## Ti2Si3S (Cmcm)
r2SCAN results
calculated band gap: 0.0 eV